Simulation summary

We ran r2SCAN ΔSCF on r2SCAN+rVV10 geometries on a surface Al atom (bonded to 4 O, and to F of the adsorbate; 3.0 Å below the adsorbate-free surface's top heavy atom) beside reacted HF (split into F (on Al) and H (on O)) on amorphous Al₂O₃ surface with F at an areal density of 7.2 atoms/nm² (coverage 0.90 per nm²) (remark: its lab check passed, but had no case like this; one small patch, and a learned potential made the glass; the surface is metastable, as it has a lower form; other products may be lower) and found that its core-level Al 2p3/2 binding-energy shift (relative to the substrate's own line) is 0.70 eV, its initial-state part of the Al 2p3/2 shift (relative to the substrate's own line) is 0.47 eV and its final-state (screening) part of the Al 2p3/2 shift (relative to the substrate's own line) is 0.23 eV. We ran HSE06 on N on O's site in amorphous In2O3 (at an O site originally bonded to In at 2.10 Å, In at 2.18 Å, In at 2.21 Å, In at 2.22 Å, Fermi level at the conduction band minimum, against ½N2 and ½O2) (remark: a learned potential made the glass; not checked against measurements, and a related check on crystals missed; one site in one model) and found that its formation energy (charge +1) is 4.51 eV and its formation energy (charge -1) is 4.32 eV. We ran r2SCAN + a Boltzmann size-effect model on Al₂RhLi (Fm3̄m) ((001) top surface, current along [110], single crystal with fully diffuse surfaces) (remark: not checked against measurements; its bulk resistivity comes from a calculation that missed its lab check) and found that its thin-film resistivity at 295 K (5 nm thick) is 17.2 μΩ cm, its thin-film resistivity at 295 K (10 nm thick) is 13.1 μΩ cm and its thin-film resistivity at 295 K (20 nm thick) is 10.8 μΩ cm. When a germanium-on-gallium substitution (Ge_{Ga}) in GaN (gallium mononitride) is calculated with DD-RSH-CAM, the distance from the Ge atom to its nearest neighbour, N (charge +1) is 1.87 Å and the displacement of the Ge atom from the lattice site (charge +1) is 0.00 Å.